We ran r2SCAN on intermetallic CaMgCd$_2$ (space group Fm-3m, No. 225) and found that its average volume per atom is 23.9 Å^3/atom. We ran r2SCAN+rVV10 on CsAmCl3 (space group P4/mbm) and found that its formation enthalpy is -2.47 eV per atom. We ran r2SCAN+D4 on the rhodium selenide RhSe$_3$ (space group C2/m, No. 12) and found that its transport spin polarisation P$_t$ (negative for minority spin) is 0.0 %, its rms Fermi velocity is 3.43 10⁵ m/s, its ħω_p (minimum over directions) is 0.75 eV, its plasma frequency along the direction where it is highest is 2.11 eV, its ρλ product is 71.6 10⁻¹⁶ Ω m² and its resistivity times electron mean free path along the axis where the product is smallest is 45.0 10⁻¹⁶ Ω m². We ran r2SCAN+rVV10 on ClO$_2$SbSr (space group Cmcm, No. 63) and found that its formation enthalpy is -2.39 eV per atom.